Simulation summary

We ran TM on In5BN3P3 (space group P3m1, no. 156) and found that its DOS near EF (about ±0.4 eV) is 0.087 states/eV per atom.
When RuSn intermetallic (space group Pm-3m, no. 221) is calculated with DFT-r2SCAN, the ΔEf is -0.06 eV atom⁻¹.
We ran GW (G₀W₀@r2SCAN) on a free-standing 2D crystal of ordered GaTe0.5S0.5 (space group P63mc, no. 186) (1-layer slab) and found that its theoretical bandgap is 2.58 eV.
We ran rev-vdW-DF2 on MgLa2Sn9 intermetallic (space group P4/mmm, no. 123) and found that its DOS near EF (about ±0.4 eV) is 0.523 states/eV per atom.
We ran DFT-HSE06 on a sheet of Ge2Bi2S5 (space group P-3m1) (2 layers) and found that its electron affinity (EA) is 5.04 eV.
When a (010) slab of Ca2PtP (calcium platinum phosphide) (space group Amm2, no. 38) (8.6 Å thick) is calculated with HISS, the theoretical bandgap is 0.00 eV.
We ran PET-OMat-S (machine-learned potential) on Nb at the vanadium position (site 2 of 4) in HfTa3V4C8 (hafnium tantalum vanadium carbide) (space group Pm, no. 6) (sublattice concentration 1/8) and found that its ΔE_sub is -0.10 eV.
When Pd at the Pt position in Ba6PtNi intermetallic (space group P-31c, no. 163) (sublattice concentration 1/4) is calculated with DFT-HSE06, the DOS near EF (about ±0.4 eV) is 0.702 states/eV per atom.
We ran PET-OMat-S (machine-learned potential) on a (10-10) slab of Rb2AgCoCl6 (rubidium silver cobalt chloride) (space group P-3m1, no. 164) (11.8 Å thick) and found that its specific surface energy is 0.08 J/m2.
When K2SiF2Br2Cl2 (space group Fmmm, no. 69) is calculated with MVS, the me* is 0.64 mₑ.
We ran MS1 on the (110) surface of ScV2 (space group I4/mmm) (9.0 Å film) and found that its DOS near EF (about ±0.2 eV) is 1.067 states/eV per atom.
When HfTa2MoC3 (hafnium tantalum molybdenum carbide) (space group R3m, no. 160) is calculated with DFT-r2SCAN, the a is 3.120 Å, the length of lattice vector c is 30.79 Å, the density is 12.90 g/cm^3, the mean nearest-neighbour (NN) spacing is 2.198 Å and the min. internuclear distance is 2.164 Å.
We ran DFT-HSE06 on Al at the Pt position (5-fold site) in LaPt2Ga intermetallic (space group Pnma, no. 62) (sublattice concentration 1/16) and found that its ΔE_sub is 1.13 eV.
We ran DFT-PBEsol on a (110) film of MgScRhPd (about 11 Å thick, with Ag for the outermost Mg) and found that its mean nearest-neighbour (NN) spacing is 2.665 Å, its thickness d from the bottommost to the topmost atom is 9.225 Å and its nearest-neighbour distance from a substitution site to the rest of the slab is 2.772 Å.
When a neutral Pb-on-Ca antisite (site 1 of 2) in Ca2ZrPbO6 (space group R3) (40-atom cell, from the pure elements) is calculated with DFT-HSE06, the ΔEf is 4.72 eV.
When Mo at the vanadium position in Ag3VSe4 (silver vanadium selenide) (space group Pmn21, no. 31) (sublattice concentration 1/4) is calculated with DFT-PBEsol, the net spin magnetization integrated over the cell is 1 μB and the maximum site-projected spin moment is 0.327 μB.
We ran DFT-PBEsol on Ti2GeO6 (space group C222, no. 21) and found that its atomic volume is 18.8 Å^3/atom.
We ran DFT-r2SCAN on CrB-type titanium monoboride and found that its a is 3.278 Å, its lattice parameter b is 8.472 Å, its length of lattice vector c is 3.048 Å, its density is 4.604 g/cm^3, its mean nearest-neighbour (NN) spacing is 2.085 Å and its min. internuclear distance is 1.817 Å. Experiment gives TiB (Pnma) a density of 4.56 g/cm³.
When a neutral Te vacancy defect (site 2 of 4) in Pb2SnSeTe2 (space group P1, no. 1) (supercell size: 24 atoms, reference: pure elements) is calculated with DFT-PBEsol, the ΔEf is 1.91 eV.
When In5Te2Se2S (space group R3m, no. 160) is calculated with optB88-vdW (remark: doubtful: it includes the strain energy of another functional's geometry), the ΔEf is -0.41 eV atom⁻¹.
When FeRhPdZn intermetallic (space group F-43m, no. 216) is calculated with DFT-r2SCAN, the DOS near EF (about ±0.4 eV) is 0.564 states/eV per atom, the spin polarization around the Fermi energy is -62.33 % and the maximum site-projected spin moment is 3.443 μB.
When a (100) slab of CaGa3Al intermetallic (space group I4mm, no. 107) (13.0 Å thick) is calculated with LDA+SOC, the WF is 4.10 eV.
When As at the P position in H2MnP2O7 (space group C2/c, no. 15) (sublattice concentration 1/8) is calculated with DD-r2SCANH, the theoretical maximum bandgap in the neighbourhood of the Fermi energy is 7.290 eV, the theoretical energy gap between occupied and unoccupied states is 7.290 eV, the net spin magnetization integrated over the cell is 20 μB and the maximum site-projected spin moment is 4.460 μB.
When a neutral Pd vacancy defect in YPdAl5 intermetallic (space group P4/mmm, no. 123) (supercell size: 28 atoms, reference: pure elements) is calculated with DFT-PBEsol, the ΔEf is 3.16 eV.